N_i in baddeleyite (ZrO2) (charge 0, spin 1/2, about C1 symmetry, nucleus: Zr with 7 O at 2.10 to 2.32 Å and 1 N at 2.20 Å, 2.2 Å from the atom with the most spin) was studied in hybrid DFT (HSE06) (remark: this charge is never the stable one), where its quadrupole coupling eQVzz/h of ⁹¹Zr equals 17.2 MHz, its field-gradient asymmetry η equals 0.42, its net spin on the atom (in its Voronoi cell) equals -0.003 electrons, its net s spin on the atom (in its PAW sphere) equals -0.001 electrons and its net d spin on the atom (in its PAW sphere) equals -0.005 electrons.